tetragonal Ag$_4$IrCu in I422 was studied in BEEF-vdW, where its volume per atom equals 18.0 Å³ per atom.